Calculated properties

TaMnSi4 (tantalum manganese silicide) (space group C2/m)
functional: DFT (PBE)
a-axis length: 8.422 Å
lattice parameter b: 3.221 Å
c lattice constant: 6.322 Å
density: 7.262 g/cm3
average nearest-neighbor distance: 2.552 Å
β angle of the conventional unit cell: 111.8 degrees

GaAlNP (space group Pmm2), Cd substituting for Ga, 1 out of 8
functional: r2SCAN meta-GGA
a-axis length: 3.422 Å
lattice parameter b: 3.572 Å
c lattice constant: 5.019 Å
mean dopant–neighbour distance over the 4 closest atoms: 2.379 Å
volume change per atom: 1.422 %

Ge2STe (space group Cm), -2% biaxial strain in the (100) plane (hexagonal {0001})
functional: DFT (PBEsol)
a-axis length: 7.262 Å
lattice parameter b: 3.902 Å
c lattice constant: 6.664 Å

ZB indium arsenide, Pb substituting for In, 1 out of 16
functional: DFT (PBEsol)
a-axis length: 6.116 Å
mean dopant–neighbour distance over the 4 closest atoms: 2.773 Å
volume change per atom: 1.396 %

CdZn2S3 (cadmium zinc sulfide) (space group R3)
functional: DFT (PBE)
a-axis length: 6.857 Å
c lattice constant: 19.50 Å

Sc3InN4 (scandium indium nitride) (space group C2/m), C substituting for N (site 1 of 5), 6.25% C doping
functional: DFT (PBEsol)
a-axis length: 11.12 Å
lattice parameter b: 6.373 Å
c lattice constant: 5.576 Å
mean dopant–neighbour distance over the 6 closest atoms: 2.274 Å
volume change per atom: 0.683 %

Hf3Si3P8 (space group Imm2)
functional: DFT-LDA
a-axis length: 7.072 Å
lattice parameter b: 7.509 Å
c lattice constant: 10.02 Å

YSb2O4Br (space group P4/mmm)
functional: DFT (PBEsol)
a-axis length: 3.778 Å
c lattice constant: 8.887 Å
density: 6.235 g/cm3
average nearest-neighbor distance: 2.331 Å
avg. distance from Sb to its 4 NNs: 2.160 Å

Hf3Ge2 (space group P4/mbm)
functional: DFT (PBEsol)
a-axis length: 7.088 Å
c lattice constant: 3.646 Å
density: 12.34 g/cm3
average nearest-neighbor distance: 2.682 Å
minimum nearest-neighbour distance: 2.614 Å
expt.: a = 7.06, c = 3.72 Å (U3Si2 type)

zinc-blende InSb (space group F-43m)
functional: DFT (PBEsol)
a-axis length: 6.522 Å
density: 5.665 g/cm3
average nearest-neighbor distance: 2.824 Å
minimum nearest-neighbour distance: 2.824 Å
expt.: a = 6.47 Å (single crystal, 300 K), density 5.789 g/cm³ (single crystal, 293 K)

WMoCo6 (space group P-6m2), Ni substituting for Co (site 1 of 2), 8.33% Ni
functional: DFT (PBE)
a-axis length: 5.109 Å
c lattice constant: 4.090 Å
mean dopant–neighbour distance over the 12 closest atoms: 2.538 Å
volume change per atom: 0.183 %

InSbSeTe2 (space group Cm)
functional: PBE+D3(BJ)
a-axis length: 7.284 Å
lattice parameter b: 4.205 Å
c lattice constant: 19.22 Å

Ag2PbO2 (silver plumbite) (space group C2/c), Mg substituting for Ag (6-fold site), 12.5% Mg doping
functional: DFT (PBE)
a-axis length: 8.816 Å
lattice parameter b: 9.193 Å
c lattice constant: 6.247 Å
mean dopant–neighbour distance over the 2 closest atoms: 1.925 Å
volume change per atom: -0.137 %

MgZnSSe (space group P3m1), Cl substituting for Se, 1 out of 9
functional: DFT (PBEsol)
a-axis length: 4.030 Å
c lattice constant: 6.489 Å
mean dopant–neighbour distance over the 4 closest atoms: 2.597 Å
volume change per atom: 1.214 %

NbSbO5 (space group Cc)
functional: DFT (PBE)
a-axis length: 13.08 Å
lattice parameter b: 4.882 Å
c lattice constant: 5.509 Å
density: 5.710 g/cm3
average nearest-neighbor distance: 1.924 Å
β angle of the conventional unit cell: 103.0 degrees

ZrSnTe (space group P4/nmm), Pb substituting for Zr, 1 in 8
functional: DFT (PBE)
a-axis length: 4.146 Å
c lattice constant: 8.908 Å
mean dopant–neighbour distance over the 9 closest atoms: 3.242 Å
volume change per atom: 3.261 %